At the GGA-PBEsol level, a sheet of NbOI<sub>2</sub>-type TaOClI, Cl side up and I side down (after relaxation of an initially polar structure) (remark: not checked against measurements; it has no polar well) shows a valence band maximum relative to the vacuum above of -5.750 eV and a conduction band minimum relative to the vacuum above of -4.935 eV.
At the BEEF-vdW + harmonic transition-state theory on rescaled rev-vdW-DF2 geometries and vibrations level, outward H diffusion at Rh(100) (most weakly bound H of a 15.5 atoms/nm² adlayer (9 per cell), others left on the surface, from its most stable site ≤2.15 Å deep to the most stable surface site, no tunneling) (remark: not checked against measurements) shows a log10 of the rate constant in s⁻¹ (200 °C) of 9.9, a log10 of the rate constant in s⁻¹ (300 °C) of 10.4 and a log10 of the rate constant in s⁻¹ (400 °C) of 10.8.
According to HSE, a Si–C defect pair (Si<sub>Hf</sub>–C<sub>O</sub>) in monoclinic HfO<sub>2</sub> (P2<sub>1</sub>/c) (charge -1, spin 1/2, on the O site with 4 Hf at a mean 2.20 Å, about C1 symmetry, nucleus: Hf with 6 O at 2.03 to 2.26 Å and 1 C at 2.38 Å, 2.38 Å from the atom with the most spin) (remark: this charge is never the stable one; the isotropic part lacks core polarization) has a principal ¹⁷⁷Hf hyperfine value (smallest in size) of 75.2 MHz, a principal ¹⁷⁷Hf hyperfine value (middle in size) of 76.4 MHz and a principal ¹⁷⁷Hf hyperfine value (largest in size) of 106 MHz.
At the HSE06 ΔSCF on r2SCAN+rVV10 geometries level, a surface O atom (bonded to H and 2 Zr, and to Ti of the adsorbate; 0.1 Å above the adsorbate-free surface's top heavy atom) beside the adsorbed product of the step O-H* + Ti(OiPr)4 → O-Ti(OiPr)3* + iPrOH on hydroxylated monoclinic ZrO2(001), with 7.5 bridging OH per nm² (coverage 0.93 per nm²) (remark: its lab check passed, but had no case like this; the product may have lower forms) shows a core-level O 1s binding energy (from the vacuum level of the adsorbate-free surface, calibrated to one measured line) of 537.07 eV and a core-level O 1s binding-energy shift (relative to the substrate's own line) of 2.02 eV.
According to r2SCAN+rVV10, the band of the bend of CH bonded to two C and Mo (mixed with the in-plane vibration of H bonded to three Mo; the 2nd highest in wavenumber of 3 such; one mode per cell) at the reacting site after the step C5H5* → C5H4* + H* (earlier: Cp is adsorbed alone) on clean (110) surface of molybdenum (lateral cell size 1.1 nm²) (remark: such values missed their lab check in r2SCAN+rVV10; the product may have lower forms) has a harmonic wavenumber of 854 cm-1.
According to LAK on r2SCAN geometries, an O atom (bonded to 2 In and 1 Ga at 1.86 to 2.10 Å) in amorphous ternary oxide containing indium and gallium in a mole ratio of 1 to 2 (melt-quench model no. 3, without defects) (remark: such values missed their lab check; a learned potential made the glass) has a quadrupole coupling C_Q of ¹⁷O of 5.75 MHz.
According to r²SCAN, an O vacancy with added H near the Al<sub>2</sub>O<sub>3</sub>/GaN(0001) interface (1.1 Å into amorphous Al<sub>2</sub>O<sub>3</sub> from interface 1 (Ga face, (0001), of GaN)) (remark: one site in one model; this method missed its lab check) has a Ga-H bond length (charge state +1) of 1.610 Å, a harmonic Ga-H stretch wavenumber (charge state +1) of 1682 cm-1, an anharmonic Ga-H stretch wavenumber (charge state +1) of 1619 cm-1, a harmonic Ga-D stretch wavenumber (charge state +1) of 1198 cm-1 and an anharmonic Ga-D stretch wavenumber (charge state +1) of 1166 cm-1.
At the r2SCAN+rVV10 level, the band of the skeletal bend at N bonded to Al, two C and Hf (mixed with the Hf-N stretch of N bonded to Al, two C and Hf; Al-N stretch of N bonded to Al, two C and Hf; the lower in wavenumber of 2 such; one mode per cell) at the reacting site after the step Hf(NMe2)4 → Hf(NMe2)3* + NMe2* on clean (111) surface of aluminum (lateral cell size 1.1 nm²) (remark: the product may have lower forms) shows a share of the named motion in the band of 29 %.
At the rev-vdW-DF2 level, the reaction AlClI* → AlCl* + I* on Al-terminated D023-ZrAl<sub>3</sub>(110) (remark: this method missed its lab check) shows an activation barrier from the adsorbed reactant of 0.12 eV.
According to rev-vdW-DF2//r2SCAN+rVV10, Si<sub>2</sub>Cl<sub>6</sub> on clean GaAs(110) (coverage 0.74 per nm², reacted: split into Si2Cl5 (on As) and Cl (on Ga), 1 Si-Cl bond opened) (remark: the same calculation in r2SCAN+rVV10 missed its lab check; other products may be lower) has a reactive adsorption energy from the gas (negative if exothermic) of -1.20 eV.
At the ωB97M-V//ωB97X-D3(BJ) level, the gas-phase conversion of Sn(CH<sub>3</sub>)<sub>4</sub> to Sn(CH<sub>3</sub>S)(CH<sub>3</sub>)<sub>3</sub> via protonolysis by CH<sub>3</sub>SH with release of CH<sub>4</sub> shows a reaction enthalpy at 298 K of -81.5 kJ/mol, a Gibbs energy of reaction at 100 °C and 1 bar of -78.2 kJ/mol, a Gibbs energy of reaction at 200 °C and 1 bar of -76.7 kJ/mol, a Gibbs energy of reaction at 300 °C and 1 bar of -75.0 kJ/mol and a Gibbs energy of reaction at 400 °C and 1 bar of -73.1 kJ/mol.
According to ωB97X-D3(BJ), the reactant complex (RC) of the protolysis InClI<sub>2</sub>(g) + HI(g) → InI<sub>3</sub>(g) + HCl(g) (singlet spin state) has a H-Cl distance (bond that the reaction forms) of 3.77 Å and a H-Cl Mayer bond order (bond that the reaction forms) of 0.00.